r²SCAN+rVV10 gives the IrO2/o-Hf0.5Zr0.5O2/IrO2 stack in short circuit ((001)-oriented Pca2_1 film, O-terminated (100) electrodes) (8 cation planes thick, ordered alloy, rutile IrO2 strained to fit the film, abrupt single-domain model, polarization counted from cubic fluorite, with 1 O added for each outermost cation at its top interface, polarized away from the top interface, planes counted from the interface that the polarization points away from) (remark: not checked against measurements; the film became distorted at an interface) a mean cation Bader charge in cation plane 1 of 2.66 e, a mean cation Bader charge in cation plane 2 of 2.67 e, a mean cation Bader charge in cation plane 3 of 2.67 e, a mean cation Bader charge in cation plane 4 of 2.67 e, a mean cation Bader charge in cation plane 5 of 2.67 e and a mean cation Bader charge in cation plane 6 of 2.67 e. r²SCAN+rVV10 predicts that a shorted capacitor of wurtzite Al0.67Sc0.33N (0001) between Ti-ended TiN(111) electrodes (8 cation planes thick, ordered alloy with zigzag chains of the rarer cation, rock-salt TiN strained to fit the film, abrupt single-domain model, with Ta in place of the metal of the electrode's first plane at its top interface, polarized away from the top interface, planes counted from the interface that the polarization points away from) (remark: not checked against measurements; the electrode is strained by up to 5.6%; an electrode reconstructed) has a mean cation Bader charge in cation plane 1 of 2.16 e, a mean cation Bader charge in cation plane 2 of 2.23 e, a mean cation Bader charge in cation plane 3 of 2.23 e, a mean cation Bader charge in cation plane 4 of 2.23 e, a mean cation Bader charge in cation plane 5 of 2.23 e and a mean cation Bader charge in cation plane 6 of 2.23 e. r²SCAN+rVV10 gives the WSi2(110)/wz-Al0.86Sc0.14N(0001)/WSi2(110) stack in short circuit (8 cation planes thick, ordered alloy with zigzag chains of the rarer cation, tetragonal WSi2 strained to fit the film, abrupt single-domain model, planes counted from the interface that the polarization points away from) (remark: not checked against measurements; the electrode is strained by up to 7.7%; an electrode reconstructed) a mean cation Bader charge in cation plane 1 of 2.32 e, a mean cation Bader charge in cation plane 2 of 2.32 e, a mean cation Bader charge in cation plane 3 of 2.32 e, a mean cation Bader charge in cation plane 4 of 2.32 e, a mean cation Bader charge in cation plane 5 of 2.32 e and a mean cation Bader charge in cation plane 6 of 2.32 e. r²SCAN+rVV10 gives the Mo/o-ZrO2/Mo stack in short circuit ((001)-oriented Pca2_1 film, (110)-oriented metal) (8 cation planes thick, bcc Mo strained to fit the film, abrupt single-domain model, polarization counted from cubic fluorite, with 1/2 O added for each outermost cation at its top interface, polarized toward the top interface, planes counted from the interface that the polarization points away from) (remark: not checked against measurements) a mean cation Bader charge in cation plane 1 of 2.45 e, a mean cation Bader charge in cation plane 2 of 2.68 e, a mean cation Bader charge in cation plane 3 of 2.68 e, a mean cation Bader charge in cation plane 4 of 2.68 e, a mean cation Bader charge in cation plane 5 of 2.68 e and a mean cation Bader charge in cation plane 6 of 2.68 e. r²SCAN+rVV10 gives a wurtzite AlN(0001) capacitor with short-circuited Al(111) electrodes (8 cation planes thick, fcc Al strained to fit the film, abrupt single-domain model, polarized from bottom to top, with one N vacancy in the layer of cation plane 7 from the bottom, one per 58 Å², neutral cell, planes counted from the interface that the polarization points away from) (remark: not checked against measurements; an electrode reconstructed) a mean cation Bader charge in cation plane 1 of 2.40 e, a mean cation Bader charge in cation plane 2 of 2.40 e, a mean cation Bader charge in cation plane 3 of 2.40 e, a mean cation Bader charge in cation plane 4 of 2.40 e, a mean cation Bader charge in cation plane 5 of 2.40 e and a mean cation Bader charge in cation plane 6 of 2.31 e. r²SCAN+rVV10 predicts that a wurtzite Al0.67Sc0.33N(0001) capacitor with short-circuited Rh(111) electrodes (8 cation planes thick, ordered alloy with zigzag chains of the rarer cation, fcc Rh strained to fit the film, abrupt single-domain model, polarized from bottom to top, with one N moved from the film's outermost layer into the electrode at the bottom interface, one per 83 Å², neutral cell, planes counted from the interface that the polarization points away from) (remark: not checked against measurements) has a mean cation Bader charge in cation plane 1 of 2.17 e, a mean cation Bader charge in cation plane 2 of 2.23 e, a mean cation Bader charge in cation plane 3 of 2.23 e, a mean cation Bader charge in cation plane 4 of 2.23 e, a mean cation Bader charge in cation plane 5 of 2.23 e and a mean cation Bader charge in cation plane 6 of 2.23 e. r²SCAN+rVV10 gives a shorted ZrO2-based FeCAP (Pca21 phase, (001) orientation) with CoSi2(001) electrodes terminated by cobalt (8 cation planes thick, fluorite-type CoSi2 strained to fit the film, abrupt single-domain model, polarization counted from cubic fluorite, polarized from bottom to top, with one O moved from the film's outermost layer into the electrode at the bottom interface, one per 53 Å², neutral cell, planes counted from the interface that the polarization points away from) (remark: not checked against measurements) a mean cation Bader charge in cation plane 1 of 2.53 e, a mean cation Bader charge in cation plane 2 of 2.67 e, a mean cation Bader charge in cation plane 3 of 2.67 e, a mean cation Bader charge in cation plane 4 of 2.67 e, a mean cation Bader charge in cation plane 5 of 2.68 e and a mean cation Bader charge in cation plane 6 of 2.68 e. r²SCAN+rVV10 predicts that a shorted capacitor of wurtzite GaN (0001) between N-ended VN(111) electrodes (8 cation planes thick, rock-salt VN strained to fit the film, abrupt single-domain model, planes counted from the interface that the polarization points away from) (remark: not checked against measurements; an electrode reconstructed) has a mean cation Bader charge in cation plane 1 of 1.60 e, a mean cation Bader charge in cation plane 2 of 1.62 e, a mean cation Bader charge in cation plane 3 of 1.62 e, a mean cation Bader charge in cation plane 4 of 1.62 e, a mean cation Bader charge in cation plane 5 of 1.62 e and a mean cation Bader charge in cation plane 6 of 1.62 e. r²SCAN+rVV10 gives the Mo/o-Hf0.5Zr0.5O2/Mo stack in short circuit ((001)-oriented Pca2_1 film, (110)-oriented metal) (8 cation planes thick, ordered alloy, bcc Mo strained to fit the film, abrupt single-domain model, polarization counted from cubic fluorite, with V in place of all the outermost cations and 1/2 O added for each outermost cation at its top interface, polarized toward the top interface, planes counted from the interface that the polarization points away from) (remark: not checked against measurements) a mean cation Bader charge in cation plane 1 of 2.46 e, a mean cation Bader charge in cation plane 2 of 2.67 e, a mean cation Bader charge in cation plane 3 of 2.67 e, a mean cation Bader charge in cation plane 4 of 2.67 e, a mean cation Bader charge in cation plane 5 of 2.67 e and a mean cation Bader charge in cation plane 6 of 2.67 e. r²SCAN+rVV10 gives the Pd/o-Hf0.5Zr0.5O2/Pd stack in short circuit ((001)-oriented Pca2_1 film, (110)-oriented metal) (fcc palladium strained onto a cation-ordered film of 8 cation planes, sharp-interface monodomain model, polarization relative to the cubic CaF₂-type structure, first plane at the tail of the polarization vector) (remark: not checked against measurements; an electrode reconstructed) a mean cation Bader charge in cation plane 1 of 2.61 e, a mean cation Bader charge in cation plane 2 of 2.67 e, a mean cation Bader charge in cation plane 3 of 2.67 e, a mean cation Bader charge in cation plane 4 of 2.67 e, a mean cation Bader charge in cation plane 5 of 2.67 e and a mean cation Bader charge in cation plane 6 of 2.67 e. r²SCAN+rVV10 gives the TaN/o-Hf0.5Zr0.5O2/TaN stack in short circuit ((001)-oriented Pca2_1 film, Ta-terminated (111) electrodes) (8 cation planes thick, ordered alloy, rock-salt TaN strained to fit the film, abrupt single-domain model, polarization counted from cubic fluorite, with 1/2 O removed and 1/2 N added for each outermost cation at its top interface, polarized away from the top interface, planes counted from the interface that the polarization points away from) (remark: not checked against measurements; an electrode reconstructed) a mean cation Bader charge in cation plane 1 of 2.44 e, a mean cation Bader charge in cation plane 2 of 2.67 e, a mean cation Bader charge in cation plane 3 of 2.67 e, a mean cation Bader charge in cation plane 4 of 2.67 e, a mean cation Bader charge in cation plane 5 of 2.67 e and a mean cation Bader charge in cation plane 6 of 2.67 e. r²SCAN+rVV10 gives the W/o-Hf0.5Zr0.5O2/W stack in short circuit ((001)-oriented Pca2_1 film, (110)-oriented metal) (8 cation planes thick, ordered alloy, bcc W strained to fit the film, abrupt single-domain model, polarization counted from cubic fluorite, with Ru in place of the metal of the electrode's first plane at its top interface, polarized toward the top interface, planes counted from the interface that the polarization points away from) (remark: not checked against measurements; an electrode reconstructed) a mean cation Bader charge in cation plane 1 of 2.46 e, a mean cation Bader charge in cation plane 2 of 2.67 e, a mean cation Bader charge in cation plane 3 of 2.67 e, a mean cation Bader charge in cation plane 4 of 2.67 e, a mean cation Bader charge in cation plane 5 of 2.67 e and a mean cation Bader charge in cation plane 6 of 2.67 e.